DFT-PBEsol run on tetragonal Ba4Sr8Mg3In intermetallic [I4mm] (remark: doubtful) finished: ΔE_mix vs. P4mm BaSr2Mg and P4mm BaSr2In = -5.193 meV atom⁻¹
DFT-PBEsol run on tetragonal Ba2Sr4MgIn intermetallic [P4mm] (remark: doubtful) finished: ΔE_mix vs. P4mm BaSr2Mg and P4mm BaSr2In = -4.548 meV atom⁻¹